Within hybrid DFT (HSE06), a neutral vacant carbon site (Va_C) in RbAmCO5 (P63/mmc, hexagonal) (48-atom cell) is found to have a net spin moment of the cell of 20 μB and a largest spin moment on one atom of 3.372 μB. Within mBEEF, a neutral La vacancy in La2CrIr3P4 (P-4m2) (30-atom cell) (remark: not the ground state; doubtful) is found to have a net spin moment of the cell of 7.976 μB.